[r2SCAN+D3(BJ)] ordered Al0.75Ga0.25SI in Cm, No. 8: average nearest-neighbor distance around Ga (CN = 4) = 2.369 Å, average nearest-neighbor distance around Al (CN = 4) = 2.344 Å
[DFT (r2SCAN)] Al2AsGa2In2P3Sb2 in P1, No. 1: average nearest-neighbor distance around Ga (CN = 4) = 2.499 Å
[r2SCAN+D3(BJ)] Al2Ga3InSe3Te3 in Cm, No. 8: average nearest-neighbor distance around Ga (CN = 4) = 2.560 Å, average nearest-neighbor distance around Al (CN = 4) = 2.509 Å
[DFT (r2SCAN)] ordered Al0.75Ga0.25P0.25Sb0.75 in Pm, No. 6: average nearest-neighbor distance around Ga (CN = 4) = 2.568 Å, average nearest-neighbor distance around Al (CN = 4) = 2.615 Å
[HSE06+D3] GaIn2Se2Te in Cm, No. 8: average nearest-neighbor distance around Ga (CN = 4) = 2.618 Å
[rVV10] ordered Al0.5Ga0.5SnTe in P2/m, No. 10: average nearest-neighbor distance around Ga (CN = 4) = 2.782 Å, average nearest-neighbor distance around Al (CN = 4) = 2.739 Å
[r2SCAN+D3(BJ)] AlGa3TeSeS2 in Cm: average nearest-neighbor distance around Ga (CN = 4) = 2.470 Å, average nearest-neighbor distance around Al (CN = 4) = 2.374 Å
[DFT (r2SCAN)] ordered In0.2Ga0.6Al0.2As0.6Sb0.4 in Cm, No. 8: average nearest-neighbor distance around Ga (CN = 4) = 2.561 Å, average nearest-neighbor distance around In (CN = 4) = 2.694 Å
[DFT (r2SCAN)] Ag3Zn6Ga2BO12 in I222: average nearest-neighbor distance around Ga (CN = 4) = 1.851 Å
[DFT (r2SCAN)] ordered Y2Co2In0.5Ga0.5 in C2, No. 5: average nearest-neighbor distance around Ga (CN = 4) = 2.563 Å, average nearest-neighbor distance around In (CN = 4) = 2.702 Å
[DFT (r2SCAN)] Al2GaIn3P6 in Cm, No. 8: average nearest-neighbor distance around Ga (CN = 4) = 2.389 Å, average nearest-neighbor distance around Al (CN = 4) = 2.397 Å
[hybrid DFT (HSE06)] ordered Sc0.2In0.4Ga0.4N in Cm, No. 8: average nearest-neighbor distance around Ga (CN = 4) = 1.978 Å
[HSE06+D3] AlGa2Te3 in C2/m, No. 12: average nearest-neighbor distance around Ga (CN = 4) = 2.628 Å